## interstitial H near the interface of amorphous Y2O3 on amorphous SiO2, 2.0 Å into the amorphous SiO2 from interface 1, bonded to 1 O at charge +1, bonded to 1 Si at charge -1
HSE results
remark: one site in one model; a metastable level; includes a wider rearrangement of the stack; the H stays a proton, with its electrons on the stack's own atoms; this method missed its lab check; includes rebonding
ε$_{vert}$(0→+1) − E$_{VBM}$(a-Y$_{2}$O$_{3}$): 2.68 eV
lattice relaxation energy following the vertical 0 → +1 transition: 2.18 eV
ΔQ (+1/0): 11.5 amu^½ Å